DFT results

Formula & Symmetry & Case & Functional & WF [eV] \\
\hline
tetragonal HfSbY (001) surface & P4/nmm, #129 & - & DFT-r2SCAN & 2.4 \\
rhombohedral SbTe2 (0001) surface & R-3m, #166 & - & r²SCAN+D4 & 5.1 \\
cubic CoSbSc (100) surface & F-43m, #216 & - & DFT-r2SCAN & 3.6 \\
CrNiB3 & Cmcm & (150) surface & DFT-r2SCAN & 4.9 \\
hexagonal Ge3Rh5 (0001) surface & P63/mcm, #193 & another cut of the same face & DFT-r2SCAN & 4.5 \\
orthorhombic Co6Pt2Si (310) surface & Cmcm, #63 & - & DFT-r2SCAN & 5.0 \\
CeHf6N9 & R-3 & (0001) surface & DFT-PBEsol & 1.9 \\
Ti2Mo4CoAl & R-3m & (01-18) surface & DFT-r2SCAN & 4.6 \\
cubic Mn3Os4Si (211) surface & Im-3m, #229 & - & DFT-r2SCAN & 4.5 \\
NaGa3Ge & P4/mmm & (112) surface & DFT-r2SCAN & 4.0 \\
tetragonal Ge3Nb4Sc (101) surface & I4/mcm, #140 & - & DFT-r2SCAN & 3.9 \\
monoclinic Si7V4Zn (22-1) surface & C2/c, #15 & - & DFT-r2SCAN & 4.5 \\
hexagonal Ga2GeLa6 (10-10) surface & P-62m, #189 & - & DFT-r2SCAN & 2.8 \\
tetragonal B3Cr4Re (103) surface & I4/mcm, #140 & - & DFT-r2SCAN & 4.5 \\
orthorhombic IrO6Os2 (100) surface & Pbcn, #60 & - & DFT-r2SCAN & 5.4 \\
tetragonal Hf2Ru4SiSn (113) surface & P4/mmm, #123 & - & DFT-r2SCAN & 4.1 \\